Benchmark for (H3O)Br·H2O (P21/c)

Density
- calculated, r2SCAN+rVV10: 2.29 g/cm³
- experiment: 2.204 g/cm³ (single crystal, 83 K, X-ray density, X-ray diffraction)